First-principles data

| compound | space group | system | functional | remark | result |
|---|---|---|---|---|---|
| Pb$_2$SnS$_3$ | Amm2, no. 38 | - | SevenNet-0 (machine-learned potential) | - | energy of formation -0.49 eV/atom |
| In$_2$SnC | P6$_3$/mmc, no. 194 | - | GGA-PBEsol | - | bulk modulus 76 GPa |
| Cs$_2$Li$_4$UO$_6$ | P$\bar{3}$m1, no. 164 | - | r²SCAN | - | volume 14.8 Å³/atom |
| Y$_3$AlO$_6$ | R3, no. 146 | at 6 GPa | GGA-PBEsol | - | calculated band gap 4.62 eV |
| CaTcF$_6$ | R$\bar{3}$, no. 148 | - | GGA-PBEsol | doubtful: the average over energy may be far from the value at the Fermi level itself, and can even change the other way | density of states within about 0.2 eV of the Fermi level 1.877 states/eV per atom |
| Sc$_3$Pd$_2$Sn$_4$ | P$\bar{6}$, no. 174 | - | GGA-PBEsol | - | density of states within about 0.2 eV of the Fermi level 0.745 states/eV per atom |
| HfZrIr6B | F-43m | +3% biaxial strain in the (001) plane | SevenNet-0 (machine-learned potential) | - | energy relative to the unstrained cell 24.77 meV/atom; mean in-plane stress, positive in tension 8.291 GPa |
| hexagonal Laves phase Mn$_2$Co$_3$Ge | P6$_3$/mmc, no. 194 | -1.5% biaxial strain in the (11-20) plane, other dimensions held | r²SCAN | - | net moment 2.10 μB/atom |
| Fr8ZrSnTe8 | Amm2 | - | HSE06 | - | energy of formation -1.04 eV/atom |
| FeZn6 | Fm-3m | - | MACE-MPA-0 (machine-learned potential) | - | lowest optical phonon at the zone centre (negative if imaginary) 56.66 cm⁻¹ |
| Ag2AuIn | P4/mmm | - | PET-OMat-S (machine-learned potential) | - | bulk modulus 85 GPa |
| UIrSi2 | Immm | - | LDA | - | energy of formation -0.57 eV/atom |
| Cu$_2$FeAlO$_4$ | P$\bar{3}$m1, no. 164 | +2% biaxial strain in the (10-10) plane | r²SCAN | - | net moment 0.62 μB/atom |
| Si$_7$Ge$_2$Sn$_5$ | R3m, no. 160 | at 1 GPa | GFN1-xTB (tight binding) | - | volume 25.6 Å³/atom |
| Nb$_2$WMo$_6$ | C2/m, no. 12 | - | SevenNet-l3i5 (machine-learned potential) | - | lowest optical phonon at the zone centre (negative if imaginary) 103.7 cm⁻¹ |
| Ti$_2$Co$_4$Al$_3$ | P$\bar{3}$m1, no. 164 | - | SevenNet-l3i5 (machine-learned potential) | - | shear modulus (Hill average) 33.57 GPa; Young's modulus (Hill average) 94.70 GPa; elastic constant C11 270.9 GPa; elastic constant C12 149.9 GPa; elastic constant C13 107.4 GPa; elastic constant C33 315.0 GPa |